Calculated properties

formula, space group, theory, result
AgBiF4, P4/mmm, r2SCAN meta-GGA, Ag root mean square displacement (1D RMSD) at 298 K 0.119 angstrom; Bi root mean square displacement (1D RMSD) at 298 K 0.096 angstrom; F root mean square displacement (1D RMSD) at 298 K 0.128 angstrom
γs-Li₂FeSiO₄, -, r2SCAN+U, Li root mean square displacement (1D RMSD) at 298 K 0.104 angstrom; Fe root mean square displacement (1D RMSD) at 298 K 0.089 angstrom; Si root mean square displacement (1D RMSD) at 298 K 0.069 angstrom; O root mean square displacement (1D RMSD) at 298 K 0.085 angstrom
BaAl₄O₇, C2/c, r2SCAN meta-GGA, Ba root mean square displacement (1D RMSD) at 298 K 0.091 angstrom; Al root mean square displacement (1D RMSD) at 298 K 0.070 angstrom; O root mean square displacement (1D RMSD) at 298 K 0.090 angstrom
CaSnB₂S₆, R3̄, r2SCAN meta-GGA, Ca root mean square displacement (1D RMSD) at 298 K 0.115 angstrom; Sn root mean square displacement (1D RMSD) at 298 K 0.096 angstrom; B root mean square displacement (1D RMSD) at 298 K 0.101 angstrom; S root mean square displacement (1D RMSD) at 298 K 0.122 angstrom